Simulation summary

At the r²SCAN level, the Cu-C pair (Cu on Co's site and interstitial C) in Co [Fm-3m] (108-site supercell, 1.93 Å apart, sharing 4 host neighbours, C beside 5 Co) shows a change in the relaxation volume on pairing of 1.1 Å³, a largest displacement of a host atom of 0.14 Å, a Bader charge of Cu of 0.03 e, a shortest Cu-Co distance of 2.45 Å, a displacement of Cu off the lattice site of 0.11 Å and a Bader charge of C of -0.94 e.
According to r²SCAN, off-center F_Ir paired with off-center O_Ir in Ir [Fm-3m, No. 225] (108-site supercell, 4.32 Å apart, on lattice sites 4.72 Å apart, sharing no host neighbours, F beside 3 Ir, O beside 3 Ir) has a change in the relaxation volume on pairing of 0.0 Å³, a largest displacement of a host atom of 0.15 Å, a Bader charge of F of -0.65 e, a shortest F-Ir distance of 2.29 Å, a displacement of F off the lattice site of 0.57 Å and a Bader charge of O of -0.80 e.
At the r²SCAN level, the substitutional Zr-F pair (both on Cu sites) in Cu [Fm-3m, No. 225] (108-site supercell, 4.49 Å apart, on lattice sites 4.37 Å apart, sharing 1 host neighbour) shows a change in the relaxation volume on pairing of 0.3 Å³, a largest displacement of a host atom of 0.12 Å, a Bader charge of Zr of 1.51 e, a shortest Zr-Cu distance of 2.62 Å, a displacement of Zr off the lattice site of 0.01 Å and a Bader charge of F of -0.75 e.
At the r²SCAN level, the W_Mo–F_Mo pair (with F off-center) in Mo [Im-3m, No. 229] (108-site supercell, 4.58 Å apart, on lattice sites 4.46 Å apart, sharing 1 host neighbour, F beside 5 Mo) shows a change in the relaxation volume on pairing of 0.0 Å³, a largest displacement of a host atom of 0.08 Å, a Bader charge of W of -0.15 e, a shortest W-Mo distance of 2.67 Å, a displacement of W off the lattice site of 0.01 Å and a Bader charge of F of -0.79 e.
At the r²SCAN level, the pair of off-center substitutional O atoms on Ni sites in NiSi [Pnma, No. 62] (MnP type structure, 96-site supercell, 2.24 Å apart, on lattice sites 3.85 Å apart, sharing 2 host neighbours, each O beside 3 Si) shows a change in the relaxation volume on pairing of -2.0 Å³, a largest displacement of a host atom of 0.37 Å, a Bader charge of O of -1.70 e, a shortest O-Si distance of 1.75 Å and a displacement of O off the lattice site of 1.13 Å.
At the r²SCAN level, the complex of two copper atoms replacing two ruthenium atoms in Ru [P63/mmc, No. 194] (96-site supercell, 4.31 Å apart, on lattice sites 4.27 Å apart, sharing 3 host neighbours) shows a change in the relaxation volume on pairing of -0.1 Å³, a largest displacement of a host atom of 0.05 Å, a Bader charge of Cu of 0.06 e, a shortest Cu-Ru distance of 2.63 Å and a displacement of Cu off the lattice site of 0.02 Å.